{"formula": "AlAs", "case": "C-for-Al substitution (C_Al), [defect] = 1×10²⁰ cm⁻³, q = -1, ignoring scattering from mobile carriers", "xc": "PBEsol (partly with r2SCAN force constants) + T-matrix and Boltzmann transport", "remark": "the same calculation in r2SCAN missed its lab check on dopants that give free carriers; the defect's scattering is probably a little low; from a small supercell, whose images affect the defect strongly", "reduction of the lattice thermal conductivity at 300 K [%]": 46, "added thermal resistivity at 300 K [m K/kW]": 12}